Ta_4 cluster on graphene, most stable flat-lying geometry; r²SCAN+rVV10; shortest Ta-Ta distance within the cluster 2.49 Å; shortest distance to a surface C atom 2.20 Å; net Bader charge on the cluster 1.94 e; net Hirshfeld spin moment on the cluster 0.9 μB; adhesion energy against the free cluster frozen in this shape (positive if bound) 3.50 eV
gas-phase dissociative ionization e⁻ + CuCp(CO) → Cu(CO)⁺ + Cp + 2 e⁻; ωB97M-V//ωB97X-D3(BJ) (remark: not checked against measurements); thermochemical threshold energy at 0 K 10.25 eV
Si substituting for Al at the coincidence interface of NiAl(110) with two sheets of graphene, 1 solute per 1.04 nm², 9:20 surface-cell coincidence, twist 30°, graphene strain 0.8% and -1.2%; r²SCAN+rVV10 (remark: not checked against measurements; an idealized interface, with no sites tried inside the graphene); segregation energy from a substitutional site in bulk NiAl (negative if bound) (most stable site) -0.30 eV
reaction acac* + HI* → Hacac* + I* on Ni(111), Hacac: acetylacetone (enol), acac: acetylacetonate; r²SCAN+rVV10//rev-vdW-DF2 (remark: the same calculation in rev-vdW-DF2 missed its lab check); activation barrier from the separately adsorbed reactants 0.06 eV